AsMe3 adsorbed on bare Cu(111), non-dissociative adsorption, θ = 1.14 nm⁻² by r²SCAN+rVV10 => length of the shortest adsorbate-to-surface As-Cu bond 2.33 Å, largest change in As–C bond distance upon adsorption -0.019 Å